Simulation summary

cymene adsorbed on Ru(0001), cymene: p-cymene
functional: rev-vdW-DF2
remark: this method missed its lab check
adsorption energy (negative if bound): -2.75 eV
formation energy (against CH4(g) and H2(g)): 5.86 eV

amorphous InGaZnO4 of low density (5.53 g/cm³), O atom (neighbours Ga at 1.80 Å (which has 4 O), Zn at 1.95 Å (4 O), In at 2.08 Å (3 O); 1.72 Å from the defect) at an O vacancy (charge 0; the missing O was bonded to 3 In and 1 Ga; nearest metals In at 2.2 Å, Ga at 2.2 Å, In at 2.4 Å, In at 2.8 Å and In at 3.0 Å)
functional: HSE06 ΔSCF on r²SCAN geometries
remark: not checked against measurements; a learned potential made the glass
core-level O 1s binding-energy shift (relative to its element's mean in the defect-free film): 0.55 eV

wolfram (W) [Im-3m], yttrium replacing tungsten at the pure edge (1/2)⟨111⟩ dislocation, Burgers vector 1/2⟨111⟩, line along ⟨112⟩, glide plane (110), one defect per 7.7 Å of line
functional: PBEsol
distance from Y to its nearest atom (at the core): 2.81 Å
Löwdin charge of Y (at the core): -0.26 e
distance of its best site from the core's centre: 1.7 Å
excess Voronoi volume of its best site in the clean core: 16.7 %

hafnium(IV) silicate (HfSiO$_{4}$) [I4$_{1}$/amd], nitrogen at the oxygen position, charge +3, spin 1, about C1 symmetry, nucleus: N with 1 O at 1.29 Å and 2 Hf at 2.52 to 2.89 Å, part of the defect and with the most spin
functional: HSE06
remark: this charge is never the stable one; a lower, rearranged state exists
principal ¹⁴N hyperfine value (smallest in size): -13.4 MHz
principal ¹⁴N hyperfine value (middle in size): 49.9 MHz
principal ¹⁴N hyperfine value (largest in size): 54.4 MHz
core-polarization part of the isotropic ¹⁴N hyperfine coupling: -41.9 MHz

short-circuited NiAl/BaTiO$_{3}$/NiAl (001) heterostructure with Ni-terminated NiAl and with BaTiO$_{3}$ in the tetragonal P4mm phase, 16 cation planes thick, ending in TiO2 below and BaO above, CsCl-type NiAl strained to fit the film, abrupt single-domain model, polarized toward the top interface, reached by spontaneous reversal from the opposite polarity, at the interface that the polarization points away from
functional: r²SCAN+rVV10
remark: not checked against measurements
areal density of contacts from the film's O to the electrode's Ni: 12.7 per nm²
shortest length of contacts from the film's O to the electrode's Ni: 1.89 Å
mean length of contacts from the film's O to the electrode's Ni: 1.89 Å
areal density of contacts from the film's Ti to the electrode's Ni: 25.4 per nm²
shortest length of contacts from the film's Ti to the electrode's Ni: 2.82 Å
mean length of contacts from the film's Ti to the electrode's Ni: 2.82 Å

the gas-phase dissociation MePO3H2 → CH2P(O)(OH)2 + H, parent molecule: methylphosphonic acid
functional: ωB97M-V//ωB97X-D3(BJ)
remark: not checked against measurements
bond dissociation energy at 0 K: 4.42 eV

3C-carborundum [F-43m], sodium at the silicon position, in the growth that favours it most, with chemical potentials relative to the elements of 0 eV for Na and -0.59 eV for Si
functional: r²SCAN with HSE06 band edges
remark: not converged with the cell's size; not checked against measurements
formation energy with Fermi level at valence band top (charge 0): 6.39 eV
formation energy with Fermi level at valence band top (charge -1): 8.20 eV
formation energy with Fermi level at valence band top (charge -2): 10.39 eV
formation energy with Fermi level in mid gap: 6.39 eV

amorphous SiO$_{2}$ slab bearing 4.1 OH per square nanometer of surface, band of the bend of SiH bonded to Cl and two O (2 modes per cell) at the reacting site after the step O-SiHCl2* + H2O → O-SiHCl(OH)* + HCl (earlier: SiHCl3 binds at O-H and loses Cl as HCl), 1.5 nm² cell
functional: rev-vdW-DF2
remark: not checked against measurements; one small patch, and a learned potential made the glass; the product may have lower forms
infrared intensity (per cell, field normal to the surface): 7.1 km/mol

bare Mo(110) surface, surface Mo atom (bonded to 10 Mo, and to N of the adsorbate; 0.1 Å above the adsorbate-free surface's top heavy atom) beside intact adsorbed SiMe3(NEt2), coverage 0.89 per nm²
functional: r²SCAN on r²SCAN+rVV10 geometries
Bader charge of Mo (ground state): 0.12 e
Bader charge of Mo (with the core hole, counting its charge): -0.30 e

amorphous In-Ga-Zn oxide (In:Ga:Zn = 1:4:1), O atom (bonded to 2 In and 1 Ga; 3.84 Å from the defect) at interstitial H (charge -1; as a hydroxyl; nearest metals Ga at 2.4 Å, Ga at 2.4 Å, Ga at 2.5 Å, In at 2.7 Å and In at 2.9 Å)
functional: r2SCAN
remark: such values missed their lab check; a learned potential made the glass; metals trap two of the electrons, and in HSE06 such forms are almost never as stable as charge +1; includes a lasting rearrangement of the glass
quadrupole coupling C_Q of ¹⁷O: 4.37 MHz
field-gradient asymmetry η: 0.65

SiH$_{4}$ on Si-terminated C54 TiSi$_{2}$(111) with 8.8 preadsorbed Br atoms per nm², 1.36 nm² cell
functional: RPBE//rev-vdW-DF2
remark: the same calculation in rev-vdW-DF2 missed its lab check on clean surfaces; the surface itself rearranges; the layer rearranges into a lower form than its reference; the layer has a lower arrangement that the search missed; the search may have missed a lower arrangement of the layer; may include a further rebuilding of the surface; the layer is metastable
adsorption energy (negative if bound): 0.17 eV

an O vacancy holding one H in amorphous Ga-Zn oxide (Ga:Zn = 1:2)
functional: HISS
remark: a learned potential made the glass; not checked against measurements
standard deviation over sites of the reaction energy per H of filling the vacancy from H2 gas (charge 0 when empty and +1 when filled, Fermi level at the conduction band minimum): 0.29 eV
standard deviation over sites of the reaction energy per H of filling the vacancy from H2 gas (charge +2 when empty and +1 when filled, Fermi level at the conduction band minimum): 0.43 eV